chlorine-on-oxygen substitutional defect in InGaZnO4 (amorphous, 270 K/ps cooling), O site, original bond lengths Ga–O 1.83 Å, Zn–O 2.02 Å, In–O 2.14 and 2.21 Å / r2SCAN (remark: a learned potential made the glass; not checked against measurements; one site in one model) / reaction energy Er for occupying the vacant O site from ½Cl2 (charge state going from 0 to +1, electron chemical potential at the CBM, negative if downhill): -1.62 eV / reaction energy Er for occupying the vacant O site from ½Cl2 (charge state going from +2 to +1, electron chemical potential at the CBM, negative if downhill): -1.44 eV